Simulation summary

According to r2SCAN+SOC, the Ru_Ta defect in L12 TaRh3 (Pm-3m) (1 out of 8) has a substitutional energy of 3.4 eV.
According to r2SCAN+rVV10, the Ni5Si(10-10) surface (P-62m) (7.3 Å thick layer) has a theoretical electronic band gap of 0.0 eV.